| Crystal | Space group | System | Method | Energy difference ΔE with respect to the unstrained lattice [meV per atom] | Half-trace of the in-plane stress tensor (compression negative) [GPa] |
|---|---|---|---|---|---|
| Co4SiGe3 | R3 | +2% biaxial strain in the (0001) plane, other dimensions held | PBEsol | 12.39 | 8.245 |